DFT results

harmonic transition-state theory on RPBE//rev-vdW-DF2 gives SiH₂OC(CH₃)(CHC(CH₃)(O))* → SiHOC(CH₃)(CHC(CH₃)(O))* + H* on Ni(111) a lg(k_fwd/s⁻¹) at 200 °C of 13.0, a lg(k_fwd/s⁻¹) at 300 °C of 13.1, a lg(k_fwd/s⁻¹) at 400 °C of 13.1 and a log10 of the reverse reaction rate per site in s⁻¹ at unit coverages and 300 °C of 9.4.
harmonic transition-state theory on optB88-vdW//rev-vdW-DF2 gives the loss of one H atom from adsorbed HCO to the Al/Ni-terminated NiAl(110) surface, leaving CO* and H* (remark: the same calculation in rev-vdW-DF2 missed its lab check on barriers) a lg(k_fwd/s⁻¹) at 200 °C of 6.0, a lg(k_fwd/s⁻¹) at 300 °C of 7.4, a lg(k_fwd/s⁻¹) at 400 °C of 8.4 and a log10 of the reverse reaction rate per site in s⁻¹ at unit coverages and 300 °C of 1.7.
harmonic transition-state theory on rev-vdW-DF2 predicts that the loss of one H atom from adsorbed CH₃C(CH)CH₂ to the Al/Ir-terminated IrAl(110) surface, leaving CH₂C(CH)CH₂* and H* (remark: this method missed its lab check on barriers) has a lg(k_fwd/s⁻¹) at 200 °C of 4.8, a lg(k_fwd/s⁻¹) at 300 °C of 6.1, a lg(k_fwd/s⁻¹) at 400 °C of 7.1 and a log10 of the reverse reaction rate per site in s⁻¹ at unit coverages and 300 °C of 8.3.
harmonic transition-state theory on r²SCAN+rVV10//rev-vdW-DF2 gives Ti(CH₃)* → Ti(CH₂)* + H* on Si-terminated TiSi(210) (b < c < a) (remark: the same calculation in rev-vdW-DF2 missed its lab check on barriers) a lg(k_fwd/s⁻¹) at 200 °C of 1.7, a lg(k_fwd/s⁻¹) at 300 °C of 3.7, a lg(k_fwd/s⁻¹) at 400 °C of 5.1 and a log10 of the reverse reaction rate per site in s⁻¹ at unit coverages and 300 °C of 6.9.
harmonic transition-state theory on RPBE//rev-vdW-DF2 predicts that the reaction HCOOH* → CHOH* + O* on Mo(110) precovered with 5.3 Cl per nm² (1.12 nm² cell) (remark: the layer rearranges into a higher form than its reference, and a lower one may exist; the barrier may be too high, as the path starts above the reactants' lowest state) has a lg(k_fwd/s⁻¹) at 200 °C of 11.2, a lg(k_fwd/s⁻¹) at 300 °C of 11.6 and a lg(k_fwd/s⁻¹) at 400 °C of 11.8.
harmonic transition-state theory on r²SCAN+rVV10//rev-vdW-DF2 predicts that the dissociation of adsorbed CH₃NCH to adsorbed CH₃N and CH on Si-terminated HfSi(210) (lattice constants b < c < a) (remark: the same calculation in rev-vdW-DF2 missed its lab check on barriers) has a lg(k_fwd/s⁻¹) at 200 °C of 3.0, a lg(k_fwd/s⁻¹) at 300 °C of 4.8, a lg(k_fwd/s⁻¹) at 400 °C of 6.1 and a log10 of the reverse reaction rate per site in s⁻¹ at unit coverages and 300 °C of -5.4.
harmonic transition-state theory on optB88-vdW//rev-vdW-DF2 predicts that the loss of one H atom from adsorbed CH₂CHCHC to the N/Ti-terminated TiN(100) surface, leaving CHCHCHC* and H* (remark: the same calculation in rev-vdW-DF2 missed its lab check on barriers) has a lg(k_fwd/s⁻¹) at 200 °C of -0.3, a lg(k_fwd/s⁻¹) at 300 °C of 2.0, a lg(k_fwd/s⁻¹) at 400 °C of 3.5 and a log10 of the reverse reaction rate per site in s⁻¹ at unit coverages and 300 °C of 8.8.
harmonic transition-state theory on RPBE//rev-vdW-DF2 predicts that the reaction SiF3* → SiF2* + F* on Si-terminated NiSi2(111) has a lg(k_fwd/s⁻¹) at 200 °C of -0.2, a lg(k_fwd/s⁻¹) at 300 °C of 2.0, a lg(k_fwd/s⁻¹) at 400 °C of 3.5 and a log10 of the reverse reaction rate per site in s⁻¹ at unit coverages and 300 °C of 4.9.